| Crystal | Symmetry | Case | Functional | Remark | Result |
|---|---|---|---|---|---|
| surface reaction Al(N(CH3)2)(C5H4C2H5)(ad) → Al(C5H4C2H5)(ad) + N(CH3)2(ad) on Al/Ir-terminated IrAl (110) | - | - | harmonic transition-state theory on RPBE//rev-vdW-DF2 | an adsorbate's ring lies on the surface, and has nearly left its metal; the barrier may be far too high, as the path may not begin at the reactant's lowest pose | log10 of the forward rate coefficient in s⁻¹ at 200 °C 3.6; log10 of the forward rate coefficient in s⁻¹ at 300 °C 5.3; log10 of the forward rate coefficient in s⁻¹ at 400 °C 6.5 |
| polar orthorhombic (Pca21) HfO2 with In on 6.25% of the cation sites and compensating vacancies on 1.56% of the O sites | - | clamped to the polar phase's (001) plane at 0% biaxial strain, in its own lowest orientation, one quasi-random Hf30In2O63 cell | GGA-PBEsol | not checked against measurements | film energy relative to the polar orthorhombic phase (Pca2_1) film 0.0 meV per formula unit |
| amorphous In-Ga-Zn oxide (In:Ga:Zn = 1:1:2) | - | Ga atom (neighbours O at 1.90, 2.00, 2.03, 2.09 and 2.17 Å; H at 1.72 Å; nearest metal In at 2.93 Å; 1.72 Å from the defect) at interstitial H (charge -1; as H on metal; nearest metals Ga at 1.7 Å, Zn at 2.2 Å, In at 2.2 Å, Zn at 2.8 Å and In at 3.1 Å) | LAK ΔSCF on r²SCAN geometries | not checked against measurements; a learned potential made the glass; usually not the lowest form at this charge; without the cell's charged background, about 0.2 eV higher per unit of positive charge | ΔBE(Ga 2p) relative to the Ga mean in the defect-free film -0.03 eV |
| TaN | P-62m | Co on N's site, rich limits set by the pure elements or spontaneous vacancies, ignoring other compounds | PBEsol on r²SCAN geometries | not checked against measurements; may not be converged with the cell's size | solution energy of Co under Ta-rich conditions, relative to bulk Co 3.68 eV; solution energy of Co under N-rich conditions, relative to bulk Co 6.37 eV |
| gaseous SiH4 | - | name: silane | binary-encounter-Bethe (BEB) theory on G0W0 levels//ωB97X-D3(BJ) | not checked against measurements | ⟨σ_ion v⟩ for Maxwellian electrons at kT_e = 2 eV 7.3e-17 m³/s; ⟨σ_ion v⟩ for Maxwellian electrons at kT_e = 3 eV 8.3e-16 m³/s; ⟨σ_ion v⟩ for Maxwellian electrons at kT_e = 5 eV 6.6e-15 m³/s; ⟨σ_ion v⟩ for Maxwellian electrons at kT_e = 10 eV 3.7e-14 m³/s |
| reaction Zr(N(CH3)2)4(g) + 3 Al(C2H5)3(g) → ZrAl3(s) + 4 CH3NCH2(g) + 9 C2H4(g) + 13/2 H2(g) | - | - | rev-vdW-DF2 | this method missed its lab check, putting depositions too far uphill | reaction energy (electronic) 12.54 eV; Gibbs free energy change at 200 °C for gaseous reactants and products each at 1 bar 1.00 eV; Gibbs free energy change at 300 °C for gaseous reactants and products each at 1 bar -1.00 eV; Gibbs free energy change at 400 °C for gaseous reactants and products each at 1 bar -3.00 eV |
| amorphous 4:2:3 indium-gallium-zinc oxide | - | O atom (neighbours Zn at 1.96 Å (which has 3 O), Zn at 2.00 Å (4 O), In at 2.16 Å (5 O), In at 2.20 Å (4 O); 2.58 Å from the defect) at an O vacancy (charge 0; the missing O was bonded to 2 In and 1 Zn; nearest metals In at 1.8 Å, Zn at 2.0 Å, In at 2.1 Å, In at 3.5 Å and Ga at 3.5 Å) | LAK ΔSCF on r²SCAN geometries | not checked against measurements; a learned potential made the glass | ΔBE(O 1s) relative to the O mean in the defect-free film 0.21 eV |
| substitutional C on the Si site near the Si(001) surface covered with HfO2 | - | 3.2 Å into the Si from interface 1, the upper (001) face of Si against HfO2 | HSE | one site in one model; shallow levels aren't counted | q for all EF within the Si band gap 0.00 e |